DFT results

According to r2SCAN, a neutral Ca vacancy in CaMg2MnSe4 [Fmmm] (32-atom cell, from the pure elements) has a formation energy E_f of 5.06 eV.

According to PBEsol, a neutral Ir-site vacancy (V_{Ir}) (next to 11 Ir and 1 Mn) in MnIr8 [No. 139] (27-atom host supercell, Mn-rich regime) (remark: doubtful) has a formation energy E_f of 2.52 eV.

At the BEEF-vdW level, a neutral Co-on-Ta antisite defect (Co_{Ta}) in Ti2Ta2Co [No. 139] (25-atom supercell, referenced to the pure elements) (remark: doubtful: it includes the strain energy of another functional's geometry) shows a formation energy E_f of -0.93 eV.

According to r2SCAN, a neutral N interstitial in BaSr4Ca4 [I4/mmm] (27-atom cell, from the pure elements) has a formation energy E_f of -2.02 eV.